Crystal & Case & Functional & ⟨d⟩ of the stretching bonds [angstrom] \\
\hline
hydroxylated (101) face of α-cristobalite SiO$_2$ with 4.9 OH nm⁻² present as single silanols & band of the Si-O stretch of OH bonded to Si (mixed with the bend of OH bonded to Si; motion of the slab's own bonds; 5 modes per cell) at the reacting site before the step O-H* + Hf(NEt2)4 → O-Hf(NEt2)3* + HNEt2, cell area 1.6 nm² & rev-vdW-DF2 & 1.644 \\